First-principles data

[r²SCAN+rVV10] N-doped monoclinic HfO2 (P21/c) with N on 3.12% of anion sites and charge-compensating vacancies on 1.56% of O sites, clamped to the polar phase's (001) plane at -2% biaxial strain, in its own lowest orientation, Hf32O61N2 cell: effective number of nearest neighbors of Hf = 6.6, mean bond distance of Hf to its bonded neighbours = 2.107 Å, effective number of nearest neighbors of N = 3.8, mean bond distance of N to its bonded neighbours = 2.111 Å, effective number of nearest neighbors of O = 3.4, mean bond distance of O to its bonded neighbours = 2.106 Å